Calculated properties

substrate-free ZrO2 film with a thickness of 6 cation layers, cut parallel to the (001) plane of the polar Pca21 crystal, P ∥ c, 1×2 supercell of area 53 Å², 2 OH⁻/H⁺ adsorbate pairs on the +/− polar faces, 2 Y on Zr sites plus 1 V_O, dopants in the first cation layer at the − face by one-shot HSE06 on r²SCAN+rVV10 orbitals and geometries (remark: not checked against measurements; includes a lasting rearrangement of the host) -> dissolution energy of bixbyite Y2O3 with displaced host cations forming monoclinic ZrO2 -0.316 eV per Y